Calculated properties

1. AgCuTeBr<sub>6</sub> (R3): r²SCAN+D4 minimum directional electron effective mass 2.43 m_0, electron effective mass in the heaviest direction 3.69 m_0, electron density-of-states effective mass 10.13 m_0, CB to CB+1 separation ΔE at the CBM k-point 0.29 eV, minimum interband spacing to the next-higher band over near-edge electron states 0.04 eV, smallest principal effective mass of holes 2.10 m_0
2. Rb<sub>2</sub>Sn<sub>2</sub>Te<sub>3</sub> (I2<sub>1</sub>3): GGA-PBE minimum directional electron effective mass 0.89 m_0, electron effective mass in the heaviest direction 0.89 m_0, electron density-of-states effective mass 3.07 m_0, CB to CB+1 separation ΔE at the CBM k-point 0.31 eV, minimum interband spacing to the next-higher band over near-edge electron states 0.00 eV, smallest principal effective mass of holes 0.92 m_0
3. LaIn<sub>3</sub>O<sub>6</sub> (R-3): r2SCAN meta-GGA minimum directional electron effective mass 0.35 m_0, electron effective mass in the heaviest direction 0.41 m_0, electron density-of-states effective mass 0.37 m_0, CB to CB+1 separation ΔE at the CBM k-point 2.64 eV, minimum interband spacing to the next-higher band over near-edge electron states 2.54 eV, magnitude of the exchange splitting of the conduction band edge 0.00 eV
4. NaGeP (P63mc): GGA-PBE minimum directional electron effective mass 0.24 m_0, electron effective mass in the heaviest direction 0.44 m_0, electron density-of-states effective mass 0.94 m_0, CB to CB+1 separation ΔE at the CBM k-point 1.08 eV, minimum interband spacing to the next-higher band over near-edge electron states 0.90 eV, smallest principal effective mass of holes 0.18 m_0